formula, symmetry, method, E_form [eV per atom]
NpUBa2S6, P21/c, r²SCAN+rVV10, -2.14